Simulation summary

ordered Al$_{0.75}$Ga$_{0.25}$Sb [No. 215] | DFT-PBEsol | volume per atom: 29.2 Å³/atom